{"compound": "Ge(111), with one Br on each top Ge atom", "system": "etch step (*Ge)3GeBr + NH3(g) → (*Ge)3Ge(NH2) + HBr(g) (NH3 replacing Br), 1.25 nm² cell", "method": "RPBE//r²SCAN+rVV10", "remark": "not checked against measurements; other bonds change too", "ΔE (separated reactants → separated products) [eV]": 0.66, "reaction energy from the separated reactants to the adsorbed products, before desorption [eV]": 0.65, "ΔE_des of the gaseous product [eV]": 0.01}
{"compound": "monoclinic hafnium(IV) oxide", "space_group": "P2_1/c, No. 14", "system": "complex formed by Hf-site Ca and a vacancy on the O sublattice (Ca_Hf–V_O), charge -1, spin 1/2, on the O site with 3 Hf at a mean 2.08 Å, about C1 symmetry, nucleus: Ca with 6 O at 2.18 to 2.35 Å, part of the defect, 4.01 Å from the atom with the most spin", "method": "PBEsol on HSE06 geometries", "remark": "the isotropic part lacks core polarization", "A_iso(⁴³Ca) [MHz]": -20.7, "anisotropic ⁴³Ca hyperfine constant b (A∥ = a + 2b) [MHz]": -2.15}
{"compound": "bare Al(111)", "system": "ordered monolayer of the thiol C11H25NS (R-SH → RS* + ½ H2, R = 11-aminoundecyl), 3.63 molecules per nm², 1 per cell", "method": "rev-vdW-DF2", "remark": "this kind of calculation missed its lab check; such changes were mostly too negative; a thicker slab binds a little more weakly", "Φ_coated − Φ_uncoated [eV]": -0.56}
{"compound": "elemental ruthenium", "space_group": "P6_3/mmc, No. 194", "system": "ordered alloy with S substituting for 1 of 16 Ru atoms, neutral Ru15S cell of symmetry Pm, in tension along [0001], other stresses relaxed", "method": "RPBE", "remark": "not checked against measurements; the cell distorts with no load, and only one orientation of that was followed; earlier instabilities weren't tested; the pure host has one before its peak", "theoretical tensile strength, taken at the first true-stress peak [GPa]": 26.5, "ε_eng at peak tensile stress [%]": 10, "change in ideal tensile strength relative to the pure host [%]": -33.4}